Simulation summary

At the GGA-PBEsol level, LaWP3 (R-3c) shows a V/N of 20 Å³/atom.

At the LDA level, MnGaSe2I (P2/m) (remark: not the ground state) shows a V/N of 24 Å³/atom.

At the GGA-PBE level, Ge3HfF10 (No. 47) shows an E_f of -2.4 eV atom⁻¹.

At the GGA-PBEsol level, ordered HgS0.5Te0.5 (No. 166) shows a DOS within ~0.2 eV of E_F of 0.527 states/eV per atom and an average electron speed at the Fermi level of 6.069 10⁵ m/s.

At the GGA-PBEsol level, Co4GaGe3 (R3) (-1% biaxial strain in the (11-20) plane) shows a unit-cell edge length c of 7.931 Å, a D_calc of 9.143 g cm⁻³, a mean nearest-neighbor separation of 2.353 Å, a shortest Ga–neighbor distance in the first coordination shell of 2.391 Å, a distance from Ga to its farthest first-shell neighbor of 2.837 Å and an out-of-plane strain ε_⊥ for the (11-20) orientation of 0.894 %.

According to MS2, GeSb2S4 (No. 119) (remark: doubtful: it includes the strain energy of another functional's geometry) has a relative energy vs. the R3m polymorph of 28.85 meV per atom.

At the PET-OMat-S (machine-learned potential) level, rutile SnO2 (P42/mnm) (-3% uniaxial strain along [001], other dimensions held) shows an energy difference ΔE with respect to the unstrained lattice of 14.05 meV per atom and a σ_uniaxial (tensile > 0) of -12.18 GPa.

At the PET-OMAD-S+D3(BJ) (machine-learned potential) level, ScB7N8 (Cm) shows an E_f of -1.2 eV atom⁻¹.